SCAN+rVV10 run on LaBiO₂Se (space group #107) finished: formation energy = -2.23 eV per atom
HSE06 run on Zr₃ScAg₄ (space group #107) finished: formation energy = -0.15 eV per atom
r²SCAN run on Mg₂ZrIn₅ (space group #21) finished: formation energy = -0.14 eV per atom
MACE-MPA-0 (machine-learned potential) run on CrCu₅ (space group #65) (remark: not the ground state) finished: formation energy = 0.15 eV per atom
r2SCAN-L run on Ti₃Pt₂NiGa₃ (space group #189) (remark: doubtful: it includes the strain energy of another functional's geometry) finished: formation energy = -0.73 eV per atom
BEEF-vdW run on Ti3Zn6SiGe2 (space group C2/m) finished: formation energy = -0.26 eV per atom
LDA run on Sn₂Sb₂Te₅ (space group #164) finished: formation energy = -0.18 eV per atom
TPSS run on Hf₂Co (space group #140) (remark: doubtful: it includes the strain energy of another functional's geometry) finished: formation energy = -0.30 eV per atom
r²SCAN run on ZnCdSi₂Ge₂O₁₀ (space group #5) finished: formation energy = -2.07 eV per atom
GGA-PBEsol run on TaNb5As2P4 (space group Imm2) finished: formation energy = -0.97 eV per atom
PET-MAD-S 1.6 (machine-learned potential) run on RhPt4Al5 (space group P4/m) finished: formation energy = -1.02 eV per atom
HSE06 run on MgCdSi2As4 (space group I-4) finished: formation energy = -0.31 eV per atom
rVV10 run on Sn₃SSe₃Te₂ (space group #156) finished: formation energy = -0.23 eV per atom
rev-vdW-DF2 run on CaZrPt₂Al (space group #119) (remark: doubtful: it includes the strain energy of another functional's geometry) finished: formation energy = -0.94 eV per atom
LDA run on RbKBr₂ (space group #225) finished: formation energy = -1.98 eV per atom
BEEF-vdW run on β-Y2Si2O7 (space group C2/m) finished: formation energy = -3.32 eV per atom